| compound | system | functional | dNN(Y–Te) at q = 0 [angstrom] | Δr(Y) from the lattice site, q = 0 [angstrom] |
|---|---|---|---|---|
| tellurobismuthite (bismuth telluride) | yttrium incorporated on the bismuth sublattice | r2SCAN+rVV10 | 3.10 | 0.16 |